Calculated properties

Compound  Space group  Case  Theory  3rd-order/2nd-order force ratio in percent for thermal displacements with classical statistics  4ph percentage of the scattering rate of heat-carrying modes
Ag3Ga2AlSe6  I-4  at 300 kelvin  r2SCAN meta-GGA  21  29